Computed values

Compound, Space group, Case, Functional, Remark, Result
bare Cu(111), -, "reaction Hf(OtBu)4 → Hf(OtBu)3* + OtBu* (Hf(OtBu)4 = tetrakis(tert-butoxo)hafnium) at a full inhibitor layer of pyridine (bound by pyridine → C5H4N* + ½ H2; 4.7 per nm²), 1.48 nm² cell, gas at 10 Pa", transition-state theory on optB88-vdW//r2SCAN+rVV10, "not checked against measurements; a surface atom is drawn up, over an unknown barrier; from a constrained structure, not a true saddle; with estimated vibrations", "log k (base 10, k in s⁻¹) for the surface reaction from the adsorbed state at 250 °C -24.5"
Si, Fd-3m, "under a constant hydrostatic pressure of 4 GPa, in tension along [100], other stresses relaxed, stress and strain counted from the hydrostatic state", r2SCAN meta-GGA, -, σ_true at 1% tensile strain 1.41 GPa; σ_true at 2.5% tensile strain 3.60 GPa; σ_true at 5% tensile strain 7.38 GPa; σ_true at 7.5% tensile strain 11.3 GPa; σ_true at 10% tensile strain 15.3 GPa; σ_true at 12.5% tensile strain 19.2 GPa